- TlLaOSe (space group C2/m): r2SCAN formation energy -2.2 eV/atom
- Na4Pb5Mn2Te9 (space group I4/mmm): r2SCAN formation energy -0.7 eV/atom
- H6N2P4S4 (space group P1, no. 1): r²SCAN+D4 formation energy -0.2 eV/atom
- Li5Ni3O8 (space group R-3m, no. 166): r²SCANh crystallographic density D_x 4.46 g/cm3